{"compound": "ordered Na₂Se₀.₅S₂.₅", "space_group": "Cm", "method": "DFT-LDA", "enthalpy of mixing ΔH_mix from the Cmc21 end members Na₂S₃ and Na₂Se₃ [meV per atom]": 0.442}